First-principles data

ordered NbMoS1.5SeTe1.5 (Pm)
functional: SCAN
remark: doubtful: it includes the strain energy of another functional's geometry
energy relative to the composition-weighted average of Mo4S3Se2Te3 and Nb4S3Se2Te3 in their Pm forms: -16.03 meV/atom